Calculated properties

HSE run on monoclinic zirconium oxide (space group #14), N in an interstitial position, charge 0, spin 1/2, about C1 symmetry, nucleus: Zr with 7 O at 2.08 to 2.32 Å and 1 N at 2.22 Å, 2.22 Å from the atom with the most spin (remark: this charge is never the stable one) finished: ⁹¹Zr nuclear quadrupole coupling constant (NQCC) = 28.7 MHz, η_EFG = 0.32, net spin within the atom's Voronoi cell = -0.010 electrons, local s-channel spin population (PAW-sphere projection) = -0.002 electrons, d-orbital spin population in the atom's PAW sphere = -0.008 electrons